LuBiO4 [C2/c], substitutional nitrogen on the oxygen site (N_O) (3-fold site), 1 in 16 | hybrid DFT (HSE06) (remark: doubtful: the result may have an error that comes from the set-up or the analysis) | theoretical largest E_g near the Fermi energy 1.713 eV